Computed values

Mg6PdCd2 (P-62m, hexagonal) | r²SCAN | average volume per atom 20.3 Å3/atom